Calculated properties

1. Ta₆NiGe₂ (P6̄2m, no. 189): PET-OMat-S (machine-learned potential) stiffness matrix element C44 92.06 GPa, highest Gamma-point phonon wavenumber of the calculated cell 251.2 1/cm, Poisson's ratio from the Hill-averaged bulk and shear moduli 0.315, isotropic aggregate V_P 4.614 km/s, v_t (polycrystal) 2.396 km/s, Debye temperature from elastic constants 312.2 K